Computed values

* α-cristobalite SiO2(101) with single silanols (one OH per surface Si) at 4.9 per nm², reaction O-Sn(NMe2)3* + H → O-Sn(NMe2)2* + HNMe2 (ligand's removal by a hydrogen atom; following O-H* + Sn(NMe2)4 → O-Sn(NMe2)3* + HNMe2; the grafted Sn is bonded to one O of the surface), 1.63 nm² supercell: RPBE//r²SCAN+rVV10 (remark: not checked against measurements) net reaction energy including product desorption, from separated reactants to separated products -2.49 eV, ΔE_rxn from the separated reactants to the separated products, at the most favourable site found -2.72 eV, E_rxn with the gaseous product still adsorbed, relative to the separated reactants -2.49 eV, product desorption energy 0.00 eV